When a (121)-oriented surface of HoGaO3 in Pnma, no. 62 is calculated with DFT-r2SCAN, the surface energy is 1.5 J/m2.

We ran DFT-r2SCAN on the (114) surface of Y2RuIr in P4/mmm and found that its surface energy is 1.8 J/m2.

When Ag2PbMgSe4 in I-4 is calculated with HSEsol, the energy of formation is -0.5 eV/atom.

When the (100) surface of Ti4Re3Pd in P4/mmm is calculated with DFT-r2SCAN, the work function is 3.9 eV.

When As2Te2Se in R-3m is calculated with DFT-HSE06, the calculated band gap is 0.8 eV. In the lab, As2Te2Se (amorphous) shows an optical gap of 0.83 eV (298 K, glass; edge at 15% transmission, 0.178 cm thick (absorption about 8 cm-1), optical transmission).

We ran the study of a defect (r2SCAN, against HSE06's band edges) on a vacant O site (Va_O) in Hf3SnO8 in P2, no. 3 and found that its defect's formation energy in mid-gap, under the growth that favours it is 1.86 eV.

We ran DFT-r2SCAN on SrPa2O6 in I4/mmm and found that its density is 8.68 g/cm³ and its cohesive energy is 7.33 eV/atom.

When yttrium disilicate in P41212, no. 92 is calculated with DFT-HSE06, the calculated least direct gap is 7.09 eV, the density is 4.30 g/cm³ and the energy above competing phases is 17 meV/atom. As measured, Y2Si2O7 (phase not stated) has a density of 4.06 g/cm³.

We ran the study of a defect in HSE06 (with r2SCAN+rVV10's lattice and size correction) on F on S's site in GaSCl in R3m and found that its F's donor level below the conduction-band bottom, by HSE06 is 1.44 eV, its defect's acceptor level by HSE06, above the valence-band top is 2.50 eV and its defect's deepest level by HSE06, from the nearer band edge is 1.44 eV.

When Ta5Si11 in C222, no. 21 is calculated with DFT-r2SCAN, the volume is 14 Å³/atom.

When LaYI2Cl4 in R32, no. 155 (site: La1) is calculated with r2SCAN+U, at the excited state's structure, the depth of Ce³⁺'s 5d level below the conduction band is 1.03 eV.

We ran DFT-r2SCAN on WRu2Os in Cmcm, no. 63 and found that its shear modulus is 192 GPa and its Young's modulus is 488 GPa.